Formula	Space group	System	Theory	Remark	Vacuum work function [eV]
W3Cr2	P4/mmm	(101) surface, 11.9 Å film	DFT-PBEsol	-	4.26
Y$_3$IrPd$_2$Al$_3$	P$\bar{6}$2m	(10$\bar{1}$0) facet, 12.1 Å thick film	r²SCAN+SOC	-	3.03
Zn$_3$Al	R$\bar{3}$m	(11$\bar{2}$0) facet, 7.0 Å thick film	DFT (LDA)	-	4.08
IrNi3	P4/mmm	(110) surface, 5.5 Å film	DFT-PBEsol	-	5.21
NbW$_2$S$_5$Te	-	nanosheet	DFT-r2SCAN	doubtful	5.35
V$_2$MoCr	Fm$\bar{3}$m	(110) facet, 6.3 Å thick film	DFT (LDA)	-	4.99
Cs2Ni3Te4	Fmmm	(110) surface, 11.4 Å film	DFT-r2SCAN	-	3.15
ZrInTe	I4/mmm	(100) facet, 4.0 Å thick film	HSE12s	-	4.23
Co$_8$Au	I4/mmm	(001) facet, 5.3 Å thick film	DFT-HSE06	doubtful: the run may have ended in a false, metastable or unconverged electronic or spin state	4.17
Sc$_6$NiZn$_5$	Cmmm	(010) facet, 6.9 Å thick film	HISS	-	4.10
WNi$_3$Zn$_2$	P4/mmm	(110) facet, 3.8 Å thick film	DFT-r2SCAN	-	4.44
Ta$_8$Ni	I4/mmm	(110) facet, 13.5 Å thick film	r²SCAN+rVV10	-	4.99